Simulation summary

At the DFT (r2SCAN) level, NdPd2Si in Pnma shows a ΔSC (no 4f moments) of 0.092 meV, a London penetration depth in the absence of 4f moments of 100 nm, a ξ (no 4f moments) of 470 nm, a renormalized Sommerfeld coefficient γ0(1 + λep) of 5.8 mJ/(K² mol of formula units), a D(EF) including both spins of 0.42 per eV per atom and a ħω_p of 2.3 eV.

According to DFT (r2SCAN), B2CNi2Pr in I4/mmm has a ΔSC (no 4f moments) of 0.021 meV, a London penetration depth in the absence of 4f moments of 49 nm, a ξ (no 4f moments) of 3900 nm, a renormalized Sommerfeld coefficient γ0(1 + λep) of 6.8 mJ/(K² mol of formula units), a D(EF) including both spins of 0.36 per eV per atom and a ħω_p of 4.7 eV.

At the DFT (r2SCAN) level, DyPt2Si in Pnma shows a ΔSC (no 4f moments) of 0.098 meV, a London penetration depth in the absence of 4f moments of 85 nm, a ξ (no 4f moments) of 530 nm, a renormalized Sommerfeld coefficient γ0(1 + λep) of 5.4 mJ/(K² mol of formula units), a D(EF) including both spins of 0.39 per eV per atom and a ħω_p of 2.8 eV.

According to DFT (r2SCAN), C2NiTb in Amm2 has a ΔSC (no 4f moments) of 0.39 meV, a pairing gap spread in the absence of 4f magnetic moments of 35 %, a London penetration depth in the absence of 4f moments of 77 nm, a ξ (no 4f moments) of 140 nm, a renormalized Sommerfeld coefficient γ0(1 + λep) of 4.1 mJ/(K² mol of formula units) and a D(EF) including both spins of 0.28 per eV per atom.

According to DFT (r2SCAN), Au2Ho2In in P4/mbm has a ΔSC (no 4f moments) of 0.11 meV, a pairing gap spread in the absence of 4f magnetic moments of 96 %, a London penetration depth in the absence of 4f moments of 60 nm, a ξ (no 4f moments) of 580 nm, a renormalized Sommerfeld coefficient γ0(1 + λep) of 11 mJ/(K² mol of formula units) and a D(EF) including both spins of 0.63 per eV per atom.

At the DFT (r2SCAN) level, Dy2Pd2In in P4/mbm shows a ΔSC (no 4f moments) of 0.020 meV, a London penetration depth in the absence of 4f moments of 62 nm, a ξ (no 4f moments) of 3900 nm, a renormalized Sommerfeld coefficient γ0(1 + λep) of 7.7 mJ/(K² mol of formula units), a D(EF) including both spins of 0.47 per eV per atom and a ħω_p of 3.8 eV.

At the DFT (r2SCAN) level, PrSi in Pnma shows a ΔSC (no 4f moments) of 0.044 meV, a London penetration depth in the absence of 4f moments of 73 nm, a ξ (no 4f moments) of 1300 nm, a renormalized Sommerfeld coefficient γ0(1 + λep) of 4.3 mJ/(K² mol of formula units), a D(EF) including both spins of 0.65 per eV per atom and a ħω_p of 3.2 eV.

According to DFT (r2SCAN), CaCu5-type NdPt5 has a ΔSC (no 4f moments) of 0.11 meV, a London penetration depth in the absence of 4f moments of 46 nm, a ξ (no 4f moments) of 720 nm, a renormalized Sommerfeld coefficient γ0(1 + λep) of 14 mJ/(K² mol of formula units), a D(EF) including both spins of 0.64 per eV per atom and a ħω_p of 5.2 eV.

According to DFT (r2SCAN), ErGa6 in P4/nbm has a ΔSC (no 4f moments) of 0.17 meV, a pairing gap spread in the absence of 4f magnetic moments of 150 %, a London penetration depth in the absence of 4f moments of 52 nm, a ξ (no 4f moments) of 780 nm, a renormalized Sommerfeld coefficient γ0(1 + λep) of 4.1 mJ/(K² mol of formula units) and a D(EF) including both spins of 0.16 per eV per atom.

At the DFT (r2SCAN) level, AuCu3-type PrSn3 shows a ΔSC (no 4f moments) of 1.3 meV, a pairing gap spread in the absence of 4f magnetic moments of 16 %, a London penetration depth in the absence of 4f moments of 41 nm, a ξ (no 4f moments) of 71 nm, a renormalized Sommerfeld coefficient γ0(1 + λep) of 12 mJ/(K² mol of formula units) and a D(EF) including both spins of 0.56 per eV per atom.

At the DFT (r2SCAN) level, CuErSb2 in P4/nmm shows a ΔSC (no 4f moments) of 0.035 meV, a London penetration depth in the absence of 4f moments of 46 nm, a ξ (no 4f moments) of 3700 nm, a renormalized Sommerfeld coefficient γ0(1 + λep) of 4.1 mJ/(K² mol of formula units), a D(EF) including both spins of 0.30 per eV per atom and a ħω_p of 5.2 eV.

At the DFT (r2SCAN) level, HoPdSn in Pnma shows a ΔSC (no 4f moments) of 0.059 meV, a London penetration depth in the absence of 4f moments of 61 nm, a ξ (no 4f moments) of 1300 nm, a renormalized Sommerfeld coefficient γ0(1 + λep) of 4.2 mJ/(K² mol of formula units), a D(EF) including both spins of 0.41 per eV per atom and a ħω_p of 3.9 eV.

According to DFT (r2SCAN), B2HoRu3 in P6/mmm has a ΔSC (no 4f moments) of 0.57 meV, a pairing gap spread in the absence of 4f magnetic moments of 110 %, a London penetration depth in the absence of 4f moments of 57 nm, a ξ (no 4f moments) of 90 nm, a renormalized Sommerfeld coefficient γ0(1 + λep) of 14 mJ/(K² mol of formula units) and a D(EF) including both spins of 0.58 per eV per atom.

According to DFT (r2SCAN), GaNdPd in Pnma has a ΔSC (no 4f moments) of 0.30 meV, a pairing gap spread in the absence of 4f magnetic moments of 20 %, a London penetration depth in the absence of 4f moments of 77 nm, a ξ (no 4f moments) of 160 nm, a renormalized Sommerfeld coefficient γ0(1 + λep) of 7.0 mJ/(K² mol of formula units) and a D(EF) including both spins of 0.60 per eV per atom.